DFT results

hcp-Ru STGB (101̄3)[12̄10] with Zn solute (0.67 nm² per solute atom) was studied in RPBE (remark: the same calculation in r2SCAN missed its lab check), where its segregation energy at the most stable site, relative to a substitutional site in bulk Ru (negative = favorable segregation) equals -0.60 eV.